Computed values

Compound	Space group	System	Method	Remark	γ_surf [J m-2]	lab value
AgBiS	Pnma	(010) surface, 8.8 Å film	PBE	-	0.29	-
AsGa6P3Sb2 (100)	C2, monoclinic	film thickness 6.1 Å	PET-OMat-S+D3(BJ) (machine-learned potential)	-	0.76	-
AlAs3Ga2In3P3 (10-10)	P31m, trigonal	film thickness 6.2 Å	PBEsol	doubtful: it includes the strain energy of another functional's geometry	0.56	-
L12 Cu3Pt (111)	-	film thickness 8.6 Å	WC	doubtful: it includes the strain energy of another functional's geometry	1.78	-
A-type lutetium oxide (0001)	-	film thickness 11.4 Å	rSCAN	doubtful: it includes the strain energy of another functional's geometry	0.91	-
tantalum vanadium carbide TaVC2	R-3m, rhombohedral	(11-20)-oriented surface, film thickness 6.2 Å	PET-MAD-S 1.6 (machine-learned potential)	-	3.46	-
titanium platinum palladium silicide Ti2PtPdSi2	Pmn21, orthorhombic	(100)-oriented surface, film thickness 7.6 Å	MACE-MPA-0 (machine-learned potential)	-	2.12	-
bcc Fe	Im-3m	(111) surface, 7.3 Å film	MEAM (force field)	-	2.56	Fe (α (bcc), Im-3m): mean surface energy 2.2 J/m²
rock-salt lead selenide (110)	Fm-3m, cubic	film thickness 8.7 Å	PBE	doubtful: it includes the strain energy of another functional's geometry	0.26	-
W3Mo2	Fmmm	(010) surface, 4.4 Å film	PBEsol	-	3.28	-
silver gold indium oxide AgAuIn2O4	P-6m2, hexagonal	(11-20)-oriented surface, film thickness 8.2 Å	PBEsol	-	0.94	-
wurtzite copper(I) chloride (10-10)	P63mc, hexagonal	film thickness 9.9 Å	PET-OMAD-S+D3(BJ) (machine-learned potential)	doubtful: the cells may differ in a second way, such as a distortion that only some of them made, so their differences needn't come from the stated change	0.14	-
orthorhombic SrSnO3	Pnma	(001) surface, 5.8 Å film	rigid-ion Morse (force field)	-	1.56	-
EuF2	Fm-3m	(111) surface, 6.6 Å film	SevenNet-0 (machine-learned potential)	-	0.29	-
MoSi2-type AlAu2 (001)	I4/mmm, tetragonal	film thickness 4.4 Å	EAM (force field)	-	1.39	-
cobalt nickel silicide CoNiSi2	Pmn21, orthorhombic	(010)-oriented surface, film thickness 10.3 Å	PET-OMat-S (machine-learned potential)	-	2.36	-
Ga3As2Sb	Imm2	(010) surface, 18.6 Å film	PBEsol	-	0.69	-
BrIn2P (100)	Pmn21, orthorhombic	film thickness 8.3 Å	PBEsol	-	0.13	-
In2Ga3As4Sb	R3m	(11-20) surface, 6.3 Å film	PET-OMAD-S (machine-learned potential)	-	0.55	-
Pb3STe2 (10-10)	P-3m1, trigonal	film thickness 7.8 Å	PBE	-	0.32	-
Co-Ag-Cu compound CoAg2Cu	Ama2, orthorhombic	(100)-oriented surface, film thickness 8.6 Å	EAM (force field)	-	1.12	-
FeNiB2	P21/m	(010) surface, 4.5 Å film	LDA	doubtful: it includes the strain energy of another functional's geometry	3.58	-
ScTaC2	R-3m	(11-20) surface, 9.5 Å film	PBEsol	-	3.40	-
matlockite (ClFPb)	-	(100)-oriented surface, film thickness 10.0 Å	PBEsol	doubtful: it includes the strain energy of another functional's geometry	0.33	-
delta-hafnium nitride (001)	-	film thickness 13.6 Å	r2SCAN+SOC	doubtful: it includes the strain energy of another functional's geometry	1.63	-
GeSiTi (001)	C2/c, monoclinic	film thickness 8.7 Å	LDA	-	2.06	-
Ag2NiSn	Pmn21	(100) surface, 4.6 Å film	PET-OMat-S (machine-learned potential)	-	0.66	-
magnesium cadmium zinc oxide MgCdZnO3	P3m1, trigonal	(11-20)-oriented surface, film thickness 6.6 Å	PBEsol	-	0.95	-
MnP-type nickel germanide (001)	-	film thickness 11.5 Å	BLYP	doubtful: it includes the strain energy of another functional's geometry	0.97	-
manganese diboride (11-20)	P6/mmm, hexagonal	film thickness 4.5 Å	SevenNet-0 (machine-learned potential)	not the ground state	2.10	-
C2SiTa (11-20)	R3m, rhombohedral	film thickness 4.8 Å	PBE	-	1.87	-
Zr-Pd-Zn compound Zr2PdZn	P4/mmm, tetragonal	(110)-oriented surface, film thickness 9.5 Å	revPBE	doubtful: it includes the strain energy of another functional's geometry	1.40	-